ordered WSe1.5S0.5, ultrathin sheet, +1% biaxial strain in its plane by GGA-PBEsol => mean distance to the closest neighbouring atom 2.466 Å, height difference Δz between the highest and lowest atoms 3.374 Å, minimum first-shell coordination distance d_min of S 2.402 Å, maximum distance from S to its first-shell neighbors 2.410 Å
Ti3Co3GeSi2 (space group P-62m), +1.6% biaxial strain in the (0001) plane, other dimensions held by optB86b-vdW => mean density of states in a window of roughly ±0.2 eV centred on EF 0.847 states/eV per atom